Q: What does PBEsol+DMFT give for Zn at the As position (Zn(As)) in Y6MnAs2 [P31m] (site fraction 1/6)?
A: The largest lasting magnetic moment of any d shell in the paramagnetic regime is 0.938 μB and the largest instantaneous d-electron local moment is 2.418 μB.

Task: estimate the PBEsol+DMFT result for Ti4C3S [P63/mmc].
Answer: largest lasting magnetic moment of any d shell in the paramagnetic regime 0.048 μB and largest instantaneous d-electron local moment 1.533 μB

Task: estimate the PBEsol+DMFT result for TaNb2Cd2 [I4/mmm].
Answer: largest lasting magnetic moment of any d shell in the paramagnetic regime 0.120 μB, largest instantaneous d-electron local moment 1.776 μB and quasiparticle mass enhancement factor m*/mb 1.095

Task: estimate the PBEsol+DMFT result for Pd substituting for Pt (site 3 of 4) in WPt9In2 [P4/mmm] (1 in 18).
Answer: largest lasting magnetic moment of any d shell in the paramagnetic regime 0.021 μB and largest instantaneous d-electron local moment 0.705 μB

Q: What does PBEsol+DMFT give for a neutral Cl interstitial in RbNiInCl6 [P312] (27-atom cell)?
A: The largest lasting magnetic moment of any d shell in the paramagnetic regime is 1.841 μB and the largest instantaneous d-electron local moment is 1.887 μB.

Task: estimate the PBEsol+DMFT result for a neutral vacancy on the Fe sublattice (V(Fe)) in LaFe3B4O12 [R32] (simulation box of 40 atoms) (remark: not the ground state).
Answer: largest lasting magnetic moment of any d shell in the paramagnetic regime 4.683 μB and largest instantaneous d-electron local moment 4.712 μB

Task: estimate the PBEsol+DMFT result for a (0001)-oriented Rh2Ni3 surface [R-3m] (thickness t = 10.3 Å).
Answer: largest lasting magnetic moment of any d shell in the paramagnetic regime 0.481 μB, largest instantaneous d-electron local moment 1.279 μB and quasiparticle mass enhancement factor m*/mb 2.051

Q: What does PBEsol+DMFT give for a nanosheet of CoC4N2H4Cl2 [Cmmm] (number of layers: 3)?
A: The largest lasting magnetic moment of any d shell in the paramagnetic regime is 2.846 μB and the largest instantaneous d-electron local moment is 2.881 μB.

Q: What does PBEsol+DMFT give for Co at the Ir position (Co(Ir)) in IrO2 [Pa-3] (site fraction 1/16)?
A: The largest lasting magnetic moment of any d shell in the paramagnetic regime is 0.206 μB and the largest instantaneous d-electron local moment is 1.263 μB.

Task: estimate the PBEsol+DMFT result for Heusler MnCo2Sn.
Answer: largest lasting magnetic moment of any d shell in the paramagnetic regime 3.559 μB and largest instantaneous d-electron local moment 3.708 μB

Q: What does PBEsol+DMFT give for a neutral Co-on-Sc antisite in Sc2Co6B [Fm-3m] (36-atom cell)?
A: The largest lasting magnetic moment of any d shell in the paramagnetic regime is 0.780 μB and the largest instantaneous d-electron local moment is 1.632 μB.

Q: What does PBEsol+DMFT give for V3W3N4 [P4mm]?
A: The largest lasting magnetic moment of any d shell in the paramagnetic regime is 0.192 μB and the largest instantaneous d-electron local moment is 1.746 μB.

Task: estimate the PBEsol+DMFT result for Hf3VO8 [C2/m].
Answer: largest lasting magnetic moment of any d shell in the paramagnetic regime 1.007 μB and largest instantaneous d-electron local moment 1.524 μB

Task: estimate the PBEsol+DMFT result for Au at the Zn position (Au(Zn)) in ZnNiGaO4 [Imma] (site fraction 1/4).
Answer: largest lasting magnetic moment of any d shell in the paramagnetic regime 1.511 μB and largest instantaneous d-electron local moment 1.704 μB

Q: What does PBEsol+DMFT give for Ba4MnCuSi6 [Fmm2] (remark: not the ground state)?
A: The largest lasting magnetic moment of any d shell in the paramagnetic regime is 3.597 μB and the largest instantaneous d-electron local moment is 3.697 μB.

Task: estimate the PBEsol+DMFT result for a (100)-oriented VRh2Ga surface [I4/mmm] (thickness t = 5.9 Å).
Answer: largest lasting magnetic moment of any d shell in the paramagnetic regime 2.058 μB and largest instantaneous d-electron local moment 2.579 μB

Task: estimate the PBEsol+DMFT result for a (001)-oriented Cr2Rh3Pt4 surface [C2/m] (thickness t = 15.3 Å) (remark: not the ground state).
Answer: largest lasting magnetic moment of any d shell in the paramagnetic regime 3.401 μB and largest instantaneous d-electron local moment 3.691 μB

Q: What does PBEsol+DMFT give for a neutral Te vacancy (4-fold site) in NiAuTe4 [P2/m] (24-atom cell)?
A: The largest lasting magnetic moment of any d shell in the paramagnetic regime is 0.153 μB and the largest instantaneous d-electron local moment is 1.026 μB.

Task: estimate the PBEsol+DMFT result for Ta2CrMo2Fe [C2/m].
Answer: largest lasting magnetic moment of any d shell in the paramagnetic regime 0.892 μB, largest instantaneous d-electron local moment 2.000 μB and quasiparticle mass enhancement factor m*/mb 1.448

Task: estimate the PBEsol+DMFT result for the (100) surface of MnCoZn2 [I4/mmm] (7.3 Å film).
Answer: largest lasting magnetic moment of any d shell in the paramagnetic regime 3.650 μB and largest instantaneous d-electron local moment 3.744 μB

Task: estimate the PBEsol+DMFT result for HfIrCoGa [F-43m].
Answer: largest lasting magnetic moment of any d shell in the paramagnetic regime 0.716 μB, largest instantaneous d-electron local moment 1.517 μB and quasiparticle mass enhancement factor m*/mb 2.260

Q: What does PBEsol+DMFT give for Co2CuAl3 [P4/mmm]?
A: The largest lasting magnetic moment of any d shell in the paramagnetic regime is 0.173 μB, the largest instantaneous d-electron local moment is 1.317 μB and the quasiparticle mass enhancement factor m*/mb is 1.355.

Task: estimate the PBEsol+DMFT result for W substituting for Hf (14-fold site) in Hf3Ru4Al [R-3m] (1 in 12).
Answer: largest lasting magnetic moment of any d shell in the paramagnetic regime 0.053 μB and largest instantaneous d-electron local moment 1.454 μB

Task: estimate the PBEsol+DMFT result for TaCo3 [I4/mmm].
Answer: largest lasting magnetic moment of any d shell in the paramagnetic regime 0.431 μB and quasiparticle mass enhancement factor m*/mb 1.633